Simulation summary

The point defect Tc_Ti in rutile TiO2 (charge -1, spin 1, about D2h symmetry, nucleus: Ti with 6 O at 1.92 to 1.98 Å, 3.6 Å from the atom with the most spin, mean of 4 alike) was studied in DD-PBE0 on HSE06 geometries (remark: hardly checked against measurements for such a metal; the orbital term is left out, and may be large), where its axial ⁴⁷Ti hyperfine coupling b (A∥ = a + 2b) equals 0.10 MHz.